Simulation summary

1. TaIr3 [R-3m], (0001) slab, 4.5 Å film: MS1 (remark: doubtful: it includes the strain energy of another functional's geometry) surface energy 2.9 J m-2
2. LaYCoIn [Cmc21]: r²SCAN mean nearest-neighbour (NN) distance of yttrium for a coordination number of 2 2.781 Å
3. InSb2S4F, Ge substituting for Sb (5-fold site) in a sheet, 1 in 8: r2SCAN+D3(BJ)-ATM calculated energy separation between the highest filled and lowest empty states 0.645 eV
4. HfZr2TiSe8 [P3m1]: r2SCAN+rVV10 calculated largest spacing between adjacent energy levels near the Fermi level 0.276 eV, calculated energy separation between the highest filled and lowest empty states 0.276 eV